Simulation summary

| crystal | space group | system | theory | remark | initial-state Hf 4f core-level binding energy shift relative to the pristine crystal for an atom 2.7 Å from the defect center [eV] | initial-state Hf 4f core-level binding energy shift relative to the pristine crystal for an atom 4.3 Å from the defect center [eV] |
|---|---|---|---|---|---|---|
| monoclinic HfO2 | P21/c | Si on Hf's site next to Si on Hf's site, charge -2 | DFT (r2SCAN) | such values missed their lab check, which had only other elements | -0.10 | -0.60 |